First-principles data

1. InGaZnO4 in a low-density amorphous state at 5.53 g/cm³, O atom (bonded to 3 In; 1.79 Å from the defect) at interstitial H (charge +1; as a hydroxyl; nearest metals Ga at 2.3 Å, In at 2.8 Å, In at 2.9 Å, In at 3.2 Å and In at 3.3 Å): HSE06 on r²SCAN geometries (remark: such values missed their lab check; a learned potential made the glass) NQCC C_Q for ¹⁷O -3.75 MHz